Relaxed structures from a DFT study of CH3C(CH)NCCHN adsorbed on Co/Si-terminated CoSi2(110)

They can include metastable forms and reference structures, such as a clean host or a free molecule. Learned potentials proposed many of the starting structures, and made any amorphous part.

A slab (C5Co30H5N2Si60), relaxed in rev-vdW-DF2 with the first 54 atoms held:
102
Lattice="11.3475 0 0 -3.7825 10.6985 0 0 0 25" pbc="T T F"
Co 0 0 6
Si 6.935 0.446 6
Si 9.456 1.337 6
Co 5.043 1.783 6
Si 0.63 2.229 6
Si 3.152 3.12 6
Co -1.261 3.566 6
Si 5.674 4.012 6
Si 8.195 4.904 6
Co 3.783 5.349 6
Si -0.63 5.795 6
Si 1.891 6.687 6
Co -2.522 7.132 6
Si 4.413 7.578 6
Si 6.935 8.47 6
Co 2.522 8.915 6
Si -1.891 9.361 6
Si 0.63 10.253 6
Si 1.261 0.446 7.891
Co 8.195 0.892 7.891
Si 3.783 1.337 7.891
Si 6.304 2.229 7.891
Co 1.891 2.675 7.891
Si 8.826 3.12 7.891
Si 0 4.012 7.891
Co 6.935 4.458 7.891
Si 2.522 4.904 7.891
Si 5.043 5.795 7.891
Co 0.63 6.241 7.891
Si 7.565 6.687 7.891
Si -1.261 7.578 7.891
Co 5.674 8.024 7.891
Si 1.261 8.47 7.891
Si 3.782 9.361 7.891
Co -0.63 9.807 7.891
Si 6.304 10.253 7.891
Co 0 0 9.783
Si 6.935 0.446 9.783
Si 9.456 1.337 9.783
Co 5.043 1.783 9.783
Si 0.63 2.229 9.783
Si 3.152 3.12 9.783
Co -1.261 3.566 9.783
Si 5.674 4.012 9.783
Si 8.195 4.904 9.783
Co 3.783 5.349 9.783
Si -0.63 5.795 9.783
Si 1.891 6.687 9.783
Co -2.522 7.132 9.783
Si 4.413 7.578 9.783
Si 6.935 8.47 9.783
Co 2.522 8.915 9.783
Si -1.891 9.361 9.783
Si 0.63 10.253 9.783
Co 8.201 0.902 11.608
Co 1.904 2.664 11.639
Co 6.899 4.438 11.631
Si 7.537 6.646 11.629
Si 1.238 0.458 11.689
Si 3.792 1.336 11.692
Si 6.289 2.212 11.706
Si 8.818 3.137 11.669
Si 0.011 3.996 11.685
Si 2.526 4.89 11.698
Si 5.013 5.802 11.693
Co 0.66 6.22 11.656
Si -1.278 7.556 11.687
Co 5.674 8.048 11.717
Si 1.287 8.458 11.705
Si 3.78 9.392 11.669
Co -0.64 9.783 11.703
Si 6.324 10.266 11.722
Si -0.732 5.794 13.447
Si 9.42 1.367 13.51
Si 0.619 2.216 13.519
Si 3.128 3.115 13.543
Co 10.058 3.559 13.522
Si 5.649 4.045 13.519
Si 8.151 4.901 13.544
Co 8.747 7.087 13.525
Si 4.34 7.559 13.505
Co 2.584 9.001 13.544
Si -1.95 9.33 13.489
Si 0.703 10.293 13.47
Co 11.326 0.018 13.641
Si 7.001 0.517 13.57
Co 5.045 1.804 13.584
Co 3.735 5.359 13.569
Si 1.839 6.795 13.619
Si 6.897 8.352 13.634
N 0.261 6.748 14.621
C -1.731 8.1 15.086
C 6.86 9.436 15.138
C -0.347 7.713 15.313
H 5.887 9.795 15.494
H 0.22 8.24 16.094
N -2.355 8.654 16.187
C 7.818 9.235 16.224
H 10.947 0.145 17.5
C 7.389 9.767 17.568
H 6.464 9.266 17.898
H -3.173 9.605 18.314

A slab (C5Co30H5N2Si60), relaxed in rev-vdW-DF2 with the first 54 atoms held:
102
Lattice="11.3475 0 0 -3.7825 10.6985 0 0 0 25" pbc="T T F"
Co 0 0 6
Si 6.935 0.446 6
Si 9.456 1.337 6
Co 5.043 1.783 6
Si 0.63 2.229 6
Si 3.152 3.12 6
Co -1.261 3.566 6
Si 5.674 4.012 6
Si 8.195 4.904 6
Co 3.783 5.349 6
Si -0.63 5.795 6
Si 1.891 6.687 6
Co -2.522 7.132 6
Si 4.413 7.578 6
Si 6.935 8.47 6
Co 2.522 8.915 6
Si -1.891 9.361 6
Si 0.63 10.253 6
Si 1.261 0.446 7.891
Co 8.195 0.892 7.891
Si 3.783 1.337 7.891
Si 6.304 2.229 7.891
Co 1.891 2.675 7.891
Si 8.826 3.12 7.891
Si 0 4.012 7.891
Co 6.935 4.458 7.891
Si 2.522 4.904 7.891
Si 5.043 5.795 7.891
Co 0.63 6.241 7.891
Si 7.565 6.687 7.891
Si -1.261 7.578 7.891
Co 5.674 8.024 7.891
Si 1.261 8.47 7.891
Si 3.782 9.361 7.891
Co -0.63 9.807 7.891
Si 6.304 10.253 7.891
Co 0 0 9.783
Si 6.935 0.446 9.783
Si 9.456 1.337 9.783
Co 5.043 1.783 9.783
Si 0.63 2.229 9.783
Si 3.152 3.12 9.783
Co -1.261 3.566 9.783
Si 5.674 4.012 9.783
Si 8.195 4.904 9.783
Co 3.783 5.349 9.783
Si -0.63 5.795 9.783
Si 1.891 6.687 9.783
Co -2.522 7.132 9.783
Si 4.413 7.578 9.783
Si 6.935 8.47 9.783
Co 2.522 8.915 9.783
Si -1.891 9.361 9.783
Si 0.63 10.253 9.783
Co 8.213 0.864 11.649
Si 3.793 1.3 11.648
Si 6.331 2.175 11.637
Si 5.096 5.825 11.6
Si 7.522 6.71 11.648
Co 5.66 8.074 11.573
Co -0.635 9.801 11.635
Si 1.264 0.452 11.676
Co 1.937 2.727 11.745
Si 8.86 3.099 11.712
Si -0.032 4.002 11.716
Co 6.93 4.425 11.724
Si 2.599 4.957 11.726
Si -1.279 7.599 11.658
Si 1.261 8.453 11.676
Si 3.735 9.342 11.695
Si 6.34 10.269 11.708
Co 0.604 6.207 11.788
Si 6.905 0.36 13.504
Si 9.425 1.331 13.534
Co 5.069 1.707 13.485
Si 0.597 2.166 13.453
Si 8.242 4.942 13.46
Co 4.022 5.527 13.539
Co 8.725 7.202 13.475
Si 4.5 7.734 13.526
Si -1.903 9.379 13.505
Si 0.655 10.191 13.537
Co 0.012 0.01 13.583
Si 3.264 3.071 13.586
Si 5.777 3.828 13.638
Si -0.789 5.93 13.577
Si 6.837 8.496 13.557
Co 2.491 8.797 13.593
Co -1.226 3.532 13.665
Si 1.898 6.498 13.661
C 3.023 4.459 14.868
N 5.397 4.932 14.948
N 1.753 5.114 14.967
C -0.59 4.942 15.136
C 4.17 5.054 15.508
C 0.69 4.554 15.571
H -1.403 4.919 15.869
H 4.038 5.74 16.359
H 1.696 2.877 16.487
C 0.917 3.619 16.721
H -0.009 3.095 16.985
H 1.267 4.196 17.593

A slab (C5Co30H5N2Si60), relaxed in rev-vdW-DF2 with the first 54 atoms held:
102
Lattice="11.3475 0 0 -3.7825 10.6985 0 0 0 25" pbc="T T F"
Co 0 0 6
Si 6.935 0.446 6
Si 9.456 1.337 6
Co 5.043 1.783 6
Si 0.63 2.229 6
Si 3.152 3.12 6
Co -1.261 3.566 6
Si 5.674 4.012 6
Si 8.195 4.904 6
Co 3.783 5.349 6
Si -0.63 5.795 6
Si 1.891 6.687 6
Co -2.522 7.132 6
Si 4.413 7.578 6
Si 6.935 8.47 6
Co 2.522 8.915 6
Si -1.891 9.361 6
Si 0.63 10.253 6
Si 1.261 0.446 7.891
Co 8.195 0.892 7.891
Si 3.783 1.337 7.891
Si 6.304 2.229 7.891
Co 1.891 2.675 7.891
Si 8.826 3.12 7.891
Si 0 4.012 7.891
Co 6.935 4.458 7.891
Si 2.522 4.904 7.891
Si 5.043 5.795 7.891
Co 0.63 6.241 7.891
Si 7.565 6.687 7.891
Si -1.261 7.578 7.891
Co 5.674 8.024 7.891
Si 1.261 8.47 7.891
Si 3.782 9.361 7.891
Co -0.63 9.807 7.891
Si 6.304 10.253 7.891
Co 0 0 9.783
Si 6.935 0.446 9.783
Si 9.456 1.337 9.783
Co 5.043 1.783 9.783
Si 0.63 2.229 9.783
Si 3.152 3.12 9.783
Co -1.261 3.566 9.783
Si 5.674 4.012 9.783
Si 8.195 4.904 9.783
Co 3.783 5.349 9.783
Si -0.63 5.795 9.783
Si 1.891 6.687 9.783
Co -2.522 7.132 9.783
Si 4.413 7.578 9.783
Si 6.935 8.47 9.783
Co 2.522 8.915 9.783
Si -1.891 9.361 9.783
Si 0.63 10.253 9.783
Co 8.193 0.878 11.643
Co 1.864 2.69 11.644
Co 6.944 4.43 11.625
Si 5.061 5.749 11.643
Co 0.673 6.301 11.634
Si 1.206 0.478 11.694
Si 3.772 1.37 11.676
Si 6.274 2.238 11.68
Si 8.855 3.135 11.697
Si -0.009 4.051 11.687
Si 2.523 4.92 11.69
Si 7.617 6.633 11.675
Si -1.256 7.573 11.697
Co 5.691 7.996 11.703
Si 1.305 8.529 11.748
Si 3.778 9.36 11.667
Co -0.673 9.816 11.734
Si 6.287 10.244 11.677
Si 0.696 10.33 13.449
Si 6.933 0.651 13.535
Si 9.404 1.435 13.54
Si 0.59 2.205 13.532
Si 3.119 3.143 13.513
Si 5.682 4.076 13.538
Si 8.152 4.906 13.524
Co 3.782 5.37 13.528
Si -0.47 5.789 13.549
Si 4.434 7.521 13.51
Si 7.062 8.336 13.47
Co 5.018 1.85 13.578
Co -1.251 3.629 13.582
Si 1.917 6.756 13.581
Co -2.406 7.043 13.614
Si -1.968 9.431 13.556
Co 7.418 10.693 13.586
Co 2.603 9.117 13.678
N 4.259 8.837 14.683
C -1.796 8.402 15.102
C 6.639 9.159 15.098
C 5.226 9.491 15.29
H -0.776 8.149 15.42
H 4.968 10.275 16.019
C -2.662 8.716 16.231
N 7.437 9.138 16.209
C -2.033 8.596 17.594
H -1.631 7.582 17.744
H -1.184 9.293 17.686
H -2.768 8.818 18.376

A slab (C5Co30H5N2Si60), relaxed in rev-vdW-DF2 with the first 54 atoms held:
102
Lattice="11.3475 0 0 -3.7825 10.6985 0 0 0 25" pbc="T T F"
Co 0 0 6
Si 6.935 0.446 6
Si 9.456 1.337 6
Co 5.043 1.783 6
Si 0.63 2.229 6
Si 3.152 3.12 6
Co -1.261 3.566 6
Si 5.674 4.012 6
Si 8.195 4.904 6
Co 3.783 5.349 6
Si -0.63 5.795 6
Si 1.891 6.687 6
Co -2.522 7.132 6
Si 4.413 7.578 6
Si 6.935 8.47 6
Co 2.522 8.915 6
Si -1.891 9.361 6
Si 0.63 10.253 6
Si 1.261 0.446 7.891
Co 8.195 0.892 7.891
Si 3.783 1.337 7.891
Si 6.304 2.229 7.891
Co 1.891 2.675 7.891
Si 8.826 3.12 7.891
Si 0 4.012 7.891
Co 6.935 4.458 7.891
Si 2.522 4.904 7.891
Si 5.043 5.795 7.891
Co 0.63 6.241 7.891
Si 7.565 6.687 7.891
Si -1.261 7.578 7.891
Co 5.674 8.024 7.891
Si 1.261 8.47 7.891
Si 3.782 9.361 7.891
Co -0.63 9.807 7.891
Si 6.304 10.253 7.891
Co 0 0 9.783
Si 6.935 0.446 9.783
Si 9.456 1.337 9.783
Co 5.043 1.783 9.783
Si 0.63 2.229 9.783
Si 3.152 3.12 9.783
Co -1.261 3.566 9.783
Si 5.674 4.012 9.783
Si 8.195 4.904 9.783
Co 3.783 5.349 9.783
Si -0.63 5.795 9.783
Si 1.891 6.687 9.783
Co -2.522 7.132 9.783
Si 4.413 7.578 9.783
Si 6.935 8.47 9.783
Co 2.522 8.915 9.783
Si -1.891 9.361 9.783
Si 0.63 10.253 9.783
Si 1.327 0.504 11.577
Co 8.172 0.909 11.648
Co 1.929 2.704 11.604
Co 0.611 6.241 11.593
Si 6.277 10.328 11.618
Si 3.792 1.317 11.678
Si 6.288 2.201 11.671
Si 8.822 3.134 11.67
Si 0 4.003 11.676
Si 2.522 4.933 11.707
Si 4.979 5.809 11.734
Si 7.596 6.677 11.7
Si -1.285 7.548 11.725
Co 5.702 8.041 11.734
Si 1.321 8.428 11.708
Si 3.795 9.362 11.667
Co 6.852 4.462 11.757
Co -0.623 9.748 11.767
Si 7.106 8.705 13.311
Co 0.1 0.142 13.395
Si 8.26 4.856 13.446
Si 9.521 1.387 13.461
Co 5.056 1.724 13.532
Si 3.124 3.063 13.549
Si -0.524 5.764 13.524
Si 0.816 10.187 13.482
Si 6.963 0.38 13.559
Si 0.693 2.319 13.552
Co -1.244 3.591 13.566
Si 5.573 3.937 13.6
Si 1.793 6.628 13.557
Co 2.689 8.784 13.581
Co 3.681 5.377 13.661
Co 8.858 7.005 13.681
Si 4.672 7.442 13.696
Si -1.882 9.486 13.661
C 7.202 7.713 14.861
N 6.002 6.994 15.006
N -1.81 8.354 15.013
C 4.898 4.918 15.173
C 8.446 7.744 15.575
C 5.816 5.853 15.704
H 4.573 4.148 15.885
H 8.599 7.248 16.539
H 7.622 5.278 16.703
C 6.59 5.582 16.955
H 6.131 4.757 17.513
H 6.647 6.473 17.597

A slab (C5Co30H5N2Si60), relaxed in rev-vdW-DF2 with the first 54 atoms held:
102
Lattice="11.3475 0 0 -3.7825 10.6985 0 0 0 25" pbc="T T F"
Co 0 0 6
Si 6.935 0.446 6
Si 9.456 1.337 6
Co 5.043 1.783 6
Si 0.63 2.229 6
Si 3.152 3.12 6
Co -1.261 3.566 6
Si 5.674 4.012 6
Si 8.195 4.904 6
Co 3.783 5.349 6
Si -0.63 5.795 6
Si 1.891 6.687 6
Co -2.522 7.132 6
Si 4.413 7.578 6
Si 6.935 8.47 6
Co 2.522 8.915 6
Si -1.891 9.361 6
Si 0.63 10.253 6
Si 1.261 0.446 7.891
Co 8.195 0.892 7.891
Si 3.783 1.337 7.891
Si 6.304 2.229 7.891
Co 1.891 2.675 7.891
Si 8.826 3.12 7.891
Si 0 4.012 7.891
Co 6.935 4.458 7.891
Si 2.522 4.904 7.891
Si 5.043 5.795 7.891
Co 0.63 6.241 7.891
Si 7.565 6.687 7.891
Si -1.261 7.578 7.891
Co 5.674 8.024 7.891
Si 1.261 8.47 7.891
Si 3.782 9.361 7.891
Co -0.63 9.807 7.891
Si 6.304 10.253 7.891
Co 0 0 9.783
Si 6.935 0.446 9.783
Si 9.456 1.337 9.783
Co 5.043 1.783 9.783
Si 0.63 2.229 9.783
Si 3.152 3.12 9.783
Co -1.261 3.566 9.783
Si 5.674 4.012 9.783
Si 8.195 4.904 9.783
Co 3.783 5.349 9.783
Si -0.63 5.795 9.783
Si 1.891 6.687 9.783
Co -2.522 7.132 9.783
Si 4.413 7.578 9.783
Si 6.935 8.47 9.783
Co 2.522 8.915 9.783
Si -1.891 9.361 9.783
Si 0.63 10.253 9.783
Co 8.197 0.916 11.64
Co 1.89 2.67 11.63
Co 6.942 4.459 11.638
Si 5.064 5.791 11.647
Co -0.627 9.781 11.6
Si 1.288 0.444 11.66
Si 3.782 1.327 11.674
Si 6.297 2.24 11.694
Si 8.831 3.124 11.702
Si 0 3.987 11.677
Si 2.537 4.878 11.656
Co 0.654 6.235 11.713
Si 7.548 6.695 11.683
Si -1.273 7.573 11.694
Co 5.617 8.055 11.742
Si 1.26 8.468 11.695
Si 3.714 9.374 11.731
Si 6.32 10.284 11.702
Si -0.714 5.742 13.443
Co 0.127 0.018 13.522
Si 6.869 0.414 13.465
Si 9.541 1.289 13.546
Co 5.007 1.764 13.54
Si 3.165 3.159 13.524
Si 5.643 3.992 13.523
Si 8.182 4.875 13.541
Co 3.811 5.388 13.493
Si 7.028 8.526 13.47
Si 0.68 2.263 13.572
Co -1.247 3.546 13.558
Si 1.909 6.635 13.588
Co 8.81 7.113 13.558
Si 4.325 7.627 13.59
Si -1.818 9.346 13.569
Si 0.499 10.278 13.567
Co 2.35 8.985 13.712
N 8.303 0.388 14.577
C 1.449 7.744 15.04
C 3.778 8.868 15.113
H 0.369 7.783 15.239
C 4.681 9.976 15.293
H 5.491 9.916 16.034
C 2.307 7.562 16.226
N 3.486 8.106 16.256
H 1.688 5.677 17.031
C 1.831 6.718 17.367
H 0.853 7.072 17.728
H 2.555 6.735 18.189
